Calculations on In2GeS in I-42d (temperature: 300, doping: 20) with DFT-r2SCAN yield a peak σS² along the most favorable axis relative to σS² along the least favorable axis at equal n-type doping (300 K) of 1.1, a complexity factor (p-type, 10²⁰ carriers/cm³, 300 K) of 4.8 and a best-to-worst-axis S²σ ratio at room temperature, at the hole concentration that maximizes the best-axis S²σ of 1.3.